Computed values

Formula	System	Theory	Remark	Result
sixth transition state in the aqueous cleavage of the Si-N bond of Si(OSiH3)2(NH2)-NHSiH3 (a cluster model of silicon oxynitride) by water (helped by H3PO4)	3 further explicit waters, etchant at 1 mol/L, associative path; at this point: Si-N breaks	B3LYP-D4/C-PCM	-	Si-N distance (bond to the leaving group) 2.503 Å; magnitude of the imaginary frequency 165 cm-1
the gas-phase reaction WCl5(OtBu) → WCl5 + OtBu	-	ωB97M(2)//PBE0-D3(BJ)	not checked against measurements; spin-orbit coupling is treated only roughly	bond dissociation enthalpy at 298 K 299.0 kJ/mol
α-cristobalite SiO₂(101) slab with 4.9 surface F per nm² plus 2 F in place of each of 1.2 O per nm²	periodic surface cell, 1.63 nm² in area	r²SCAN+rVV10	-	mean Bader charge before the modification (surface Si bonded to 1 F of the added atoms) 3.37 e; mean Bader charge after the modification (surface Si bonded to 1 F of the added atoms) 3.38 e; mean length of the intact back bonds to O before the modification (surface Si bonded to 1 F of the added atoms) 1.612 Å; mean length of the intact back bonds to O after the modification (surface Si bonded to 1 F of the added atoms) 1.603 Å
non-crystalline InGaZnO₄	O atom (bonded to 1 Ga and 2 Zn at 1.84 to 1.97 Å), defect-free, melt-quenched sample 3	LAK on r²SCAN geometries	such values missed their lab check; a learned potential made the glass	quadrupole coupling C_Q of ¹⁷O 4.76 MHz
silicon	Pt_Si–Hᵢ complex, charge 0, spin 1/2, about Cs symmetry, nucleus: H with 1 Pt at 1.62 Å, part of the defect, 1.62 Å from the atom with the most spin	DD-PBE0 on HSE06 geometries	-	isotropic ¹H hyperfine coupling a -8.64 MHz; axial ¹H hyperfine coupling b (A∥ = a + 2b) -1.83 MHz; net spin on the atom (in its Voronoi cell) 0.014 electrons
charge-compensated Nd-doped tetragonal HfO₂ (P42/nmc) with Nd on 6.25% of cation sites and vacancies on 1.56% of O sites	Hf₃₀Nd₂O₆₃ SQS supercell, one configuration, matched to the polar phase's (111) plane at -2% biaxial strain, own lowest-energy orientation	PBEsol	not checked against measurements; the tetragonal cell is distorted, and is tetragonal only on average	shortest edge of the pseudocubic cell 5.075 Å; middle edge of the pseudocubic cell 5.084 Å; longest edge of the pseudocubic cell 5.149 Å
the reaction NHN* → NH* + N* on Mo(110)	-	optB88-vdW//rev-vdW-DF2	the same calculation in rev-vdW-DF2 missed its lab check	activation barrier from the adsorbed reactant 0.29 eV
OH elimination from gaseous GeO(OH)⁺ yielding GeO⁺	-	ωB97M-V//ωB97X-D3(BJ)	not checked against measurements	dissociation energy at 0 K 2.90 eV